When InAl$_4$AsSb$_4$ (R3m, no. 160) is calculated with PET-OMAD-S (machine-learned potential), the elastic stiffness coefficient c$_{44}$ is 24.40 GPa, the ν$_H$ is 0.265, the empirical-model Hv is 4.185 GPa, the aggregate compressional wave velocity V$_P$ is 4.386 km/s, the S-wave velocity of the polycrystalline material is 2.480 km/s and the elastic-constant Debye temperature T$_D$ is 267.5 K.
When SrGa2P2 (P63/mmc) is calculated with PET-OMAD-S (machine-learned potential), the elastic stiffness coefficient c$_{44}$ is 44.80 GPa, the ν$_H$ is 0.197, the aggregate compressional wave velocity V$_P$ is 5.215 km/s, the S-wave velocity of the polycrystalline material is 3.204 km/s and the elastic-constant Debye temperature T$_D$ is 376.6 K.
We ran PET-OMAD-S+D3(BJ) (machine-learned potential) on LiBeP (R$\bar{3}$m, no. 166) and found that its elastic stiffness coefficient c$_{44}$ is 52.58 GPa, its ν$_H$ is 0.182, its aggregate compressional wave velocity V$_P$ is 8.674 km/s, its S-wave velocity of the polycrystalline material is 5.406 km/s and its elastic-constant Debye temperature T$_D$ is 763.7 K.
When Be$_2$Hg$_4$Se$_5$Te (P3m1, no. 156) is calculated with PBEsol, the elastic stiffness coefficient c$_{44}$ is 16.48 GPa, the ν$_H$ is 0.363, the aggregate compressional wave velocity V$_P$ is 3.154 km/s, the S-wave velocity of the polycrystalline material is 1.463 km/s and the elastic-constant Debye temperature T$_D$ is 166.7 K.